{"compound": "Fe3As", "space_group": "Pm-3n, no. 223", "method": "LDA", "remark": "doubtful: it includes the strain energy of another functional's geometry", "ΔE (vs. Pm-3m phase) [meV atom⁻¹]": -123.9}
{"compound": "VPt3", "space_group": "P63/mmc", "method": "LDA", "remark": "doubtful: it includes the strain energy of another functional's geometry", "ΔE (vs. Pm-3m phase) [meV atom⁻¹]": -58.13}
{"compound": "PuSb", "space_group": "Fm-3m", "method": "MACE-MPA-0 (machine-learned potential)", "ΔE (vs. Pm-3m phase) [meV atom⁻¹]": -25.03}
{"compound": "elemental silicon", "space_group": "Pm-3m, no. 221", "system": "started as R-3m", "method": "r²SCAN", "remark": "doubtful: it includes the strain energy of another functional's geometry", "ΔE (vs. Pm-3m phase) [meV atom⁻¹]": 2.02}